When the reaction SiH3CH3(g) → SiH2CH3* + H* (dissociative adsorption) at the two atoms of one dimer (bare Ge and bare Ge) on otherwise H-covered Si(001)-2×1 (2.36 nm² cell) is calculated with transition-state theory on ωB97M-V//r2SCAN+rVV10 with a CCSD(T) cluster correction (remark: r2SCAN+rVV10 missed its lab check on barriers), the lg(k/s⁻¹), adsorbed state → TS, at 800 °C is 9.3 and the lg(k/s⁻¹), adsorbed state → TS, at 1000 °C is 9.7. When the etch step (*Si)(*SiF)2SiF + H2O(g) + H2O(g) → (*Si)(*SiF)2Si(OH) + HF(g) + H2O(g) (H2O replacing F, with a second H2O as the proton's relay) on Si(110) with a monolayer of F (one on each outermost Si atom) (1.25 nm² surface cell) is calculated with transition-state theory on rev-vdW-DF2//r2SCAN+rVV10 (remark: r2SCAN+rVV10 missed its lab check on barriers; a higher saddle may lie on the way; the products lie above the transition state), the log₁₀[k(25 °C)/s⁻¹] for reaction from the adsorbed complex is -1.1, the log₁₀[k(250 °C)/s⁻¹] for reaction from the adsorbed complex is 4.4 and the log₁₀[k(600 °C)/s⁻¹] for reaction from the adsorbed complex is 7.4. When the etch step (*O)3SiF + HF(g) + H2O(g) → (*O)2SiF2 + *OH + H2O(g) (HF breaking the Si-O back bond, with H2O as the proton's relay) on OH-covered amorphous SiO2 (4.1 nm⁻²) (initial Si site coordination: 1 F at 1.58 Å + 3 O at 1.60/1.61/1.63 Å, A_cell = 1.45 nm²) is calculated with transition-state theory on RPBE//r2SCAN+rVV10 (remark: r2SCAN+rVV10 missed its lab check on barriers; one patch of a glass that a learned potential made; one site of one small amorphous model; the reference surface relaxed to a lower form; the surface is metastable, as it has a lower form), the log10 of the rate coefficient in s⁻¹ for crossing the activation barrier from the adsorbed state, 25 °C is -4.6, the log10 of the rate coefficient in s⁻¹ for crossing the activation barrier from the adsorbed state, 250 °C is 2.2 and the log10 of the rate coefficient in s⁻¹ for crossing the activation barrier from the adsorbed state, 600 °C is 5.7.